Compound & System & Theory & Closest approach of the molecule's F to any surface Cl atom [angstrom] & Total Bader charge of the adsorbed molecule [e] \\
\hline
β-Si3N4(0001) with 6.0 Cl and 6.0 NH per nm² & MoF6 adsorbed, 1.50 nm² cell & r2SCAN+rVV10 & 3.14 & -0.03 \\